Computed values

surface reaction Al(CH$_3$)$_2$Cl* → Al(CH$_3$)$_2$* + Cl* over NiAl(110) (Al/Ni termination) at an acac coverage of 2.4 per nm², 1.64 nm² cell, acac: acetylacetonate; harmonic transition-state theory on optB88-vdW//rev-vdW-DF2 (remark: the same calculation in rev-vdW-DF2 missed its lab check on clean surfaces' barriers; the saddle has no imaginary mode on a rigid slab; may be too fast, as any rise to the separated fragments isn't counted); log10 of the forward rate constant in s⁻¹ at 200 °C: 12.5; log10 of the forward rate constant in s⁻¹ at 300 °C: 12.6; log10 of the forward rate constant in s⁻¹ at 400 °C: 12.6; log10 of the reactive sticking probability at 300 °C, assuming no blocking by the layer: 0.0
reaction Rh(cod)(Cp)* → Rh(Cp)* + cod* on Rh(211), cod: 1,5-cyclooctadiene; harmonic transition-state theory on rev-vdW-DF2 (remark: this method missed its lab check on barriers; an adsorbate's ring lies on the surface, and has nearly left its metal; DFT didn't follow the whole path); log10 of the forward rate constant in s⁻¹ at 200 °C: 8.7; log10 of the forward rate constant in s⁻¹ at 300 °C: 9.5; log10 of the forward rate constant in s⁻¹ at 400 °C: 10.0; log₁₀(k_−1/s⁻¹), reverse step, per site with θ = 1 for each reacting adsorbate, T = 300 °C: -4.2
surface reaction SiBrI(ads) → SiBr(ads) + I(ads) on ScSi(010) with mixed Sc/Si termination (c < a < b); harmonic transition-state theory on RPBE//rev-vdW-DF2 (remark: no saddle was found on the path; further bonds break past the saddle); log10 of the forward rate constant in s⁻¹ at 200 °C: 11.7; log10 of the forward rate constant in s⁻¹ at 300 °C: 12.0; log10 of the forward rate constant in s⁻¹ at 400 °C: 12.3
the reaction Ru(dmpd)2* + H* → Ru(dmpd)* + Hdmpd* on Ru(0001) precovered with 10.1 H per nm², 1.59 nm² cell, Hdmpd: 2,4-dimethyl-1,3-pentadiene, dmpd: 2,4-dimethylpentadienyl; harmonic transition-state theory on optB88-vdW//rev-vdW-DF2 (remark: the same calculation in rev-vdW-DF2 missed its lab check on clean surfaces' barriers; the barrier may be far too high, as the path may not begin at the reactant's lowest pose; the layer rearranges into a higher form than its reference, and a lower one may exist; the search may have missed a lower arrangement of the layer; the path may rise further; a lower path may have been missed; only an estimate, as no saddle converged; may be too fast, as any rise to the separated fragments isn't counted); 200 °C forward rate constant per site at unit coverages, log10(k/s⁻¹): -1.1; 300 °C forward rate constant per site at unit coverages, log10(k/s⁻¹): 1.2; 400 °C forward rate constant per site at unit coverages, log10(k/s⁻¹): 2.8
reaction Al(acac)* → Al* + acac* on Al/Cu-terminated η2-CuAl(001) (axes b < c < a), acac: acetylacetonate; harmonic transition-state theory on r²SCAN+rVV10//rev-vdW-DF2 (remark: the same calculation in rev-vdW-DF2 missed its lab check on barriers; DFT didn't follow the whole path); log10 of the forward rate constant in s⁻¹ at 200 °C: 0.1; log10 of the forward rate constant in s⁻¹ at 300 °C: 2.6; log10 of the forward rate constant in s⁻¹ at 400 °C: 4.4; log₁₀(k_−1/s⁻¹), reverse step, per site with θ = 1 for each reacting adsorbate, T = 300 °C: 5.5
HCl* → Cl* + H* on Si-terminated NiSi$_2$(111) with 10.4 Si/nm² preadsorbed, periodic surface cell of 1.15 square nanometres; harmonic transition-state theory on optB88-vdW//rev-vdW-DF2 (remark: the same calculation in rev-vdW-DF2 missed its lab check on clean surfaces' barriers); log10 of the forward rate constant in s⁻¹ at 200 °C: 12.6; log10 of the forward rate constant in s⁻¹ at 300 °C: 12.6; log10 of the forward rate constant in s⁻¹ at 400 °C: 12.6; log₁₀(k_−1/s⁻¹), reverse step, per site with θ = 1 for each reacting adsorbate, T = 300 °C: -1.0; log10 of the reactive sticking probability at 300 °C: 0.0
the reaction Mo(PF3)6* → Mo(PF3)5* + PF3* on Mo(110) precovered with 1.7 PF3 per nm², 1.75 nm² cell; harmonic transition-state theory on optB88-vdW//rev-vdW-DF2 (remark: the same calculation in rev-vdW-DF2 missed its lab check on clean surfaces' barriers; a lower path, on which other bonds change too, may exist; only an estimate, as no saddle converged; may be too fast, as any rise to the separated fragments isn't counted); log10 of the forward rate constant in s⁻¹ at 200 °C: -0.2; log10 of the forward rate constant in s⁻¹ at 300 °C: 2.0; log10 of the forward rate constant in s⁻¹ at 400 °C: 3.6; log10 of the reactive sticking probability at 300 °C, assuming no blocking by the layer: -7.9
decomposition of chemisorbed or physisorbed CH$_2$NH to surface-bound CH$_2$N and H on Si/Ti-terminated Ti$_5$Si$_3$(0001); harmonic transition-state theory on RPBE//rev-vdW-DF2 (remark: the program warned about an electronic state); log10 of the forward rate constant in s⁻¹ at 200 °C: 9.5; log10 of the forward rate constant in s⁻¹ at 300 °C: 10.3; log10 of the forward rate constant in s⁻¹ at 400 °C: 10.8; log₁₀(k_−1/s⁻¹), reverse step, per site with θ = 1 for each reacting adsorbate, T = 300 °C: -4.7; log10 of the reactive sticking probability at 300 °C: 0.0
elementary step Si$_2$H$_6$* → SiH$_3$SiH$_2$* + H* on the Co/Si-terminated CoSi(100) surface precovered by 0.6 iPr-dad nm⁻², 1.56 nm² cell, iPr-dad: 1,4-diisopropyl-1,4-diazabutadiene; harmonic transition-state theory on optB88-vdW//rev-vdW-DF2 (remark: the same calculation in rev-vdW-DF2 missed its lab check on clean surfaces' barriers; it may split as it lands); log10 of the forward rate constant in s⁻¹ at 200 °C: 9.4; log10 of the forward rate constant in s⁻¹ at 300 °C: 10.0; log10 of the forward rate constant in s⁻¹ at 400 °C: 10.4
the reaction CH3N(CH2)CH2CH2N(CH3)CH3* → CH3N(CH3)CH2CH2N(CH2)CH2* + H* on Co/Si-terminated CoSi2(110); harmonic transition-state theory on RPBE//rev-vdW-DF2 (remark: the barrier may be too low, as DFT didn't follow the whole path); log10 of the forward rate constant in s⁻¹ at 200 °C: 1.9; log10 of the forward rate constant in s⁻¹ at 300 °C: 3.8; log10 of the forward rate constant in s⁻¹ at 400 °C: 5.1; log₁₀(k_−1/s⁻¹), reverse step, per site with θ = 1 for each reacting adsorbate, T = 300 °C: 6.0
bond-breaking step IrH(CO)$_4$* → Ir(CO)$_4$* + hydrogen adatom on iridium (111) with a preadsorbed CO density of 5.8 nm⁻², periodic surface cell of 1.03 square nanometres; harmonic transition-state theory on RPBE//rev-vdW-DF2 (remark: the layer rearranges into a higher form than its reference, and a lower one may exist; an adsorbed state may be short-lived; it may split as it lands; only an estimate, as no saddle converged; may be too fast, as any rise to the separated fragments isn't counted; the reactant is unbound in this method, so this means little); log10 of the forward rate constant in s⁻¹ at 200 °C: 11.7; log10 of the forward rate constant in s⁻¹ at 300 °C: 12.1; log10 of the forward rate constant in s⁻¹ at 400 °C: 12.3
reaction Hf(HN(CH3)2)CpN* → HfCpN* + HN(CH3)2* on Hf/N-terminated HfN(100); harmonic transition-state theory on RPBE//rev-vdW-DF2; log10 of the forward rate constant in s⁻¹ at 200 °C: 6.2; log10 of the forward rate constant in s⁻¹ at 300 °C: 7.4; log10 of the forward rate constant in s⁻¹ at 400 °C: 8.2; log₁₀(k_−1/s⁻¹), reverse step, per site with θ = 1 for each reacting adsorbate, T = 300 °C: 5.4
the reaction Mo(NH2)(CO)4* → Mo(NH)(CO)4* + H* on Mo/N-terminated β-Mo2N(001); harmonic transition-state theory on optB88-vdW//rev-vdW-DF2 (remark: the same calculation in rev-vdW-DF2 missed its lab check on barriers; a ligand is bound by another atom than usual; the barrier may be far too high, as the path may not begin at the reactant's lowest pose); log10 of the forward rate constant in s⁻¹ at 200 °C: -1.8; log10 of the forward rate constant in s⁻¹ at 300 °C: 0.9; log10 of the forward rate constant in s⁻¹ at 400 °C: 2.8
the reaction Si3H8* → SiH3SiH2* + SiH3* on Ni/Si-terminated NiSi(111) precovered with 1.9 dmap per nm², 1.54 nm² cell, dmap: 1-dimethylamino-2-propoxide; harmonic transition-state theory on rev-vdW-DF2 (remark: this method missed its lab check on clean surfaces' barriers; an adsorbed state may be short-lived; it may split as it lands; the layer has a lower arrangement that the search missed; getting through the layer probably has a higher barrier; only an estimate, as no saddle converged); log10 of the forward rate constant in s⁻¹ at 200 °C: 4.6; log10 of the forward rate constant in s⁻¹ at 300 °C: 5.6; log10 of the forward rate constant in s⁻¹ at 400 °C: 6.3
reaction Al(N(CH3)2)* + H* → Al* + HN(CH3)2* on Al/Cu-terminated θ-CuAl2(101); harmonic transition-state theory on optB88-vdW//rev-vdW-DF2 (remark: the same calculation in rev-vdW-DF2 missed its lab check on barriers; the saddle is only one stage's, and another may be higher; DFT didn't follow the whole path); 200 °C forward rate constant per site at unit coverages, log10(k/s⁻¹): -0.3; 300 °C forward rate constant per site at unit coverages, log10(k/s⁻¹): 2.3; 400 °C forward rate constant per site at unit coverages, log10(k/s⁻¹): 4.1; log₁₀(k_−1/s⁻¹), reverse step, per site with θ = 1 for each reacting adsorbate, T = 300 °C: 4.7
surface reaction SiH$_2$I$_2$* → SiH$_2$I* + I* on the silicon-terminated (111) face of C54-phase TiSi$_2$ at an initial CH$_3$ coverage of 10.3 per nm², periodic surface cell of 1.36 square nanometres; harmonic transition-state theory on r²SCAN+rVV10//rev-vdW-DF2 (remark: the same calculation in rev-vdW-DF2 missed its lab check on clean surfaces' barriers; the surface itself rearranges; the layer rearranges into a lower form than its reference; the layer has a lower arrangement that the search missed; counts from the reactant's rearranged layer; may include a further rebuilding of the surface; the barrier may be too low, as DFT didn't follow the whole path); log10 of the forward rate constant in s⁻¹ at 200 °C: -4.6; log10 of the forward rate constant in s⁻¹ at 300 °C: -1.4; log10 of the forward rate constant in s⁻¹ at 400 °C: 0.9
SiClI$_2$* → SiClI* + I* on the Si-terminated Mo$_5$Si$_3$(110) surface; harmonic transition-state theory on RPBE//rev-vdW-DF2 (remark: further bonds break past the saddle); log10 of the forward rate constant in s⁻¹ at 200 °C: 11.4; log10 of the forward rate constant in s⁻¹ at 300 °C: 11.7; log10 of the forward rate constant in s⁻¹ at 400 °C: 11.8; log₁₀(k_−1/s⁻¹), reverse step, per site with θ = 1 for each reacting adsorbate, T = 300 °C: -0.3
the reaction SiH3Cl* → SiH3* + Cl* on Si-terminated HfSi(210) (axes b < c < a); harmonic transition-state theory on optB88-vdW//rev-vdW-DF2 (remark: the same calculation in rev-vdW-DF2 missed its lab check on barriers; it probably has a faster way to split); log10 of the forward rate constant in s⁻¹ at 200 °C: 12.5; log10 of the forward rate constant in s⁻¹ at 300 °C: 12.6; log10 of the forward rate constant in s⁻¹ at 400 °C: 12.6; log₁₀(k_−1/s⁻¹), reverse step, per site with θ = 1 for each reacting adsorbate, T = 300 °C: 7.9; log10 of the reactive sticking probability at 300 °C: 0.0
the reaction CH2CHCO* → CHCHCO* + H* on Ni(111); harmonic transition-state theory on r²SCAN+rVV10//rev-vdW-DF2 (remark: the same calculation in rev-vdW-DF2 missed its lab check on barriers); log10 of the forward rate constant in s⁻¹ at 200 °C: 9.8; log10 of the forward rate constant in s⁻¹ at 300 °C: 10.4; log10 of the forward rate constant in s⁻¹ at 400 °C: 10.8; log₁₀(k_−1/s⁻¹), reverse step, per site with θ = 1 for each reacting adsorbate, T = 300 °C: 7.8
the reaction ZrCl2* → ZrCl* + Cl* on Al-terminated D023-ZrAl3(110); harmonic transition-state theory on r²SCAN+rVV10//rev-vdW-DF2 (remark: the same calculation in rev-vdW-DF2 missed its lab check on barriers); log10 of the forward rate constant in s⁻¹ at 200 °C: 4.4; log10 of the forward rate constant in s⁻¹ at 300 °C: 5.8; log10 of the forward rate constant in s⁻¹ at 400 °C: 6.8; log₁₀(k_−1/s⁻¹), reverse step, per site with θ = 1 for each reacting adsorbate, T = 300 °C: 7.0
the reaction Al(N(CH3)2)3* → Al(N(CH3)2)2* + N(CH3)2* on Al-terminated RuAl(100) precovered with 2.5 (Cp) per nm², 1.61 nm² cell; harmonic transition-state theory on r²SCAN+rVV10//rev-vdW-DF2 (remark: the same calculation in rev-vdW-DF2 missed its lab check on clean surfaces' barriers; may be too fast, as any rise to the separated fragments isn't counted); log10 of the forward rate constant in s⁻¹ at 200 °C: 4.4; log10 of the forward rate constant in s⁻¹ at 300 °C: 6.3; log10 of the forward rate constant in s⁻¹ at 400 °C: 7.6
Ta(CH$_3$)$_3$Cl$_2$* → Ta(CH$_3$)$_2$Cl$_2$* + CH$_3$* on Al$_3$Ta(110) with Al termination and a CH$_3$ precoverage of 7.2 per nm², periodic surface cell of 1.4 square nanometres; harmonic transition-state theory on optB88-vdW//rev-vdW-DF2 (remark: the same calculation in rev-vdW-DF2 missed its lab check on clean surfaces' barriers; the layer has a lower arrangement that the search missed; the barrier may be too high, as the path starts above the reactants' lowest state; the layer rearranges into a higher form than its reference, and a lower one may exist; a lower path may have been missed; only an estimate, as no saddle converged; may be too fast, as any rise to the separated fragments isn't counted; DFT didn't follow the whole path); log10 of the forward rate constant in s⁻¹ at 200 °C: -2.0; log10 of the forward rate constant in s⁻¹ at 300 °C: 0.6; log10 of the forward rate constant in s⁻¹ at 400 °C: 2.4; log10 of the reactive sticking probability at 300 °C, assuming no blocking by the layer: -12.8
dissociation of adsorbed AlH(CH$_3$)$_2$ into adsorbed AlH(CH$_3$) and CH$_3$ on the Al/Sc-terminated Al$_3$Sc(111) surface bearing 5.2 I atoms per nm², periodic surface cell of 1.16 square nanometres; harmonic transition-state theory on optB88-vdW//rev-vdW-DF2 (remark: the same calculation in rev-vdW-DF2 missed its lab check on clean surfaces' barriers; an adsorbed state may be short-lived; only an estimate, as no saddle converged); log10 of the forward rate constant in s⁻¹ at 200 °C: 2.0; log10 of the forward rate constant in s⁻¹ at 300 °C: 3.7; log10 of the forward rate constant in s⁻¹ at 400 °C: 4.9